K2AtBr in R-3m by r²SCAN shifted to the HSE06 gap+SOC => E_onset (direct absorption, α = 1/μm) 3.37 eV, calculated absorption onset energy minus bandgap 0.15 eV, E_onset (direct absorption, α = 10/μm) 4.99 eV, optical absorption coefficient for vertical transitions at a wavelength of 589 nm 0.00 per μm, ideal solar conversion efficiency of a 0.5 micron thick PV cell without phonon-assisted absorption 1.8 %
Tl2CeSnTe4 in P2/m by r²SCAN+rVV10 => atomic volume 35 Å³ per atom
La12SnSi6 in Im-3 by r2SCAN => real relative permittivity (n² − k²) at 633 nm -0.93, imaginary part of the dielectric constant at a wavelength of 633 nm 21
C2H6MnO6S in Fddd by HSE06 => calculated lowest direct bandgap 6.48 eV
Mg6In3Al in P-3m1 by r2SCAN => ε″ (interband, 0.5 eV) 92, ε″ (interband, 0.75 eV) 47, ε″ (interband, 1 eV) 60, ε″ (interband, 1.25 eV) 45, ε″ (interband, 1.5 eV) 28, ε″ (interband, 2 eV) 13
Hf2CoPt in Cmcm by r2SCAN => ΔHf -0.8 eV per atom
K2Cu2Cl7 in P-1 by r²SCAN+rVV10 => ΔHf -1.3 eV per atom
HfZn in Cmcm by r2SCAN => unscreened plasma frequency 4.65 eV, vF,rms 4.44 ×10⁵ m/s, λ × ρ0 11.1 ×10⁻¹⁶ Ω m², minimum plasma frequency 3.48 eV, max. plasma freq. 5.58 eV, ρλ product along the best axis 8.38 ×10⁻¹⁶ Ω m²